DFT results

| Compound | Symmetry | System | Functional | Remark | Result |
|---|---|---|---|---|---|
| SiClN(C(CH₃)(NCH₃))(CH₃) on the Ni-terminated δ-Ni₂Si(100) surface (b < a < c) | - | - | rev-vdW-DF2 | - | smallest bond length between N of the adsorbate and Ni of the surface 1.96 Å; smallest bond length between Si of the adsorbate and Ni of the surface 2.20 Å; minimum Si-Si bond length between adsorbate and surface 2.75 Å; maximum C–N bond distance in the adsorbate 1.46 Å; d_C–C of the adsorbed species 1.50 Å; N–Si bond length in the adsorbate 1.81 Å |
| β-Si₃N₄(0001) with NH₂ and NH coverages of 6.0 and 6.0 nm⁻² | - | band of the skeletal bend at C bonded to three C and Hf (mixed with the C-C stretch of CH3 bonded to C; skeletal bend at CH bonded to two C and Hf; the higher in wavenumber of 2 such; 4 modes per cell) at the reacting site after the step N-H* + Hf(MeCp)2Me(OMe) → N-Hf(MeCp)2(OMe)* + CH4, 1.5 nm² cell | rev-vdW-DF2 | not checked against measurements; the product may have lower forms; less sure, as it couples to atoms that were held | infrared intensity I_⊥ (per cell, field perpendicular to the surface plane) 1.9 km/mol |
| Al,Ta-codoped polar orthorhombic Hf₀.₅Zr₀.₅O₂ (Pca2₁) with 6.25% Al and 6.25% Ta on the cation sites | - | (001) film at -2% biaxial strain, one quasi-random Hf14Zr14Al2Ta2O64 cell | r2SCAN+rVV10 | not checked against measurements | computed band-gap energy (counting any defect levels) 4.15 eV |
| amorphous SiO₂ surface bearing 4.1 OH groups per nm² | - | reaction O-H* + MoOCl4 → O-MoOCl3* + HCl at a full inhibitor layer of acetic acid (bound by AcOH + OH* → C2H3O2* + H2O; 3.4 per nm²), 1.45 nm² cell, gas at 10 Pa | transition-state theory on HSE06-D3(BJ)//r2SCAN+rVV10 | not checked against measurements; an unconfirmed saddle; one patch of a glass that a learned potential made; the slab has a lower form; with estimated vibrations | log10(k/s⁻¹) from the adsorbed state at 400 °C -7.2 |
| the reaction HI* + Cl* → HCl* + I* on Rh(111) | - | - | r2SCAN+rVV10//rev-vdW-DF2 | the same calculation in rev-vdW-DF2 missed its lab check; the slab's lower magnetic state isn't used | activation barrier from reactants adsorbed at infinite separation 0.03 eV |
| baddeleyite-type hafnium(IV) oxide | - | V_Hf, charge -3, spin 1/2, about C1 symmetry, nucleus: O with 2 Hf at 1.91 to 1.95 Å, 2.85 Å from the atom with the most spin | HSE06 | this charge is never the stable one | site-projected net spin of p character (PAW sphere) 0.012 electrons |
| gas-phase dissociative ionization e⁻ + Co(C2Me2)(CO)(NO) → Co(CO)(NO)⁺ + MeC≡CMe + 2 e⁻ | - | C2Me2: 2-butyne | B2GP-PLYP-D3(BJ)//ωB97X-D3(BJ) | not checked against measurements | reaction threshold energy from thermochemistry at 0 K 8.78 eV |
| SiO₂ on fully relaxed (001) Si₀.₅Ge₀.₅ | - | O atom (bonded to 2 Si at 1.62 to 1.68 Å with an angle of 117°; 3.1 Å from the defect's centre; 0.4 Å into the amorphous SiO2 from the interface) at a Ge dangling bond (backed by two Si and one Ge) (charge 0; spin moment 1 μB; 1.4 Å into the Si0.5Ge0.5 from the interface) in a stack | PBEsol ΔSCF on HSE06 geometries | atoms' shifts narrowly missed their lab check; one small model of the interface; the alloy is an ordered stand-in; the mean of any spin-split line | oxygen 1s binding energy minus its average over the interior of the amorphous SiO₂ lacking the defect -1.36 eV |
| pristine (100) surface of TiN | - | reaction RuO4 → RuO3* + O* at a full inhibitor layer of pyrrole (bound by pyrrole → C4H4N* + ½ H2; 3.9 per nm²), less one molecule per cell,, 1.78 nm² cell | r2SCAN+rVV10 | not checked against measurements; other bonds change too; the inhibitors move aside, over an unknown barrier | reaction energy before product desorption, relative to the separated reactants -7.90 eV |
| amorphous InGaZnO₄ | - | In atom (bonded to 5 O at 2.11 to 2.30 Å), defect-free, quenched sample 7 | r²SCAN | such values missed their lab check, which had only other elements; a learned potential made the glass | ¹¹⁵In NQCC (C_Q) -135 MHz; EFG tensor asymmetry 0.83 |
| dissociative ionization of gaseous SiCl₃(NH₂) by electron impact to give SiCl₃ + NH₂⁺ + 2 e⁻ | - | - | B2GP-PLYP-D3(BJ)//ωB97X-D3(BJ) | not checked against measurements | reaction threshold energy from thermochemistry at 0 K 15.70 eV |
| diamond cubic elemental silicon | Fd3̄m | Nbᵢ, charge +1, spin 1, about C3v symmetry, nucleus: Nb with 10 Si at 2.44 to 2.81 Å, part of the defect and with the most spin | HSE06 | sensitive to the k-mesh | spin density integrated over the atom's Voronoi cell 0.864 electrons; local s-channel spin population (PAW-sphere projection) 0.007 electrons; site-projected net spin of p character (PAW sphere) 0.007 electrons; atomic d spin population ρ_d (PAW sphere) 0.729 electrons |